Computed values

LDA run on BiSbSe3 [Cm, monoclinic] (remark: doubtful: it includes the strain energy of another functional's geometry) finished: heat of formation = -0.25 eV atom⁻¹
PBEsol run on Mn3Ge [P63/mmc] finished: heat of formation = -0.10 eV atom⁻¹